HSE06@PBE predicts that Hf2SnSiO8 (space group I-4m2, #119) has a calculated max. energy gap near EF of 5.318 eV and a calculated highest occupied to lowest unoccupied eigenvalue gap of 5.318 eV.

PET-OMat-S (machine-learned potential) predicts that Al3InSb4 (aluminum indium antimonide) (space group P-43m, #215) has a formation enthalpy of -0.13 eV/atom.

DFT (PBEsol) gives a Sb-for-Ti substitution (3-fold site) in NaBiTi2O6 (sodium bismuth titanium oxide) (space group R3, #146) (1-in-8 replacement) a ΔE_sub of 6.39 eV.

DFT (PBEsol) gives a Si-for-C substitution in Sn5C3 (tin carbide) (space group P-43m, #215) (with 16.7% silicon) a density of states within about 0.4 eV of the Fermi energy of 0.282 states/eV per atom.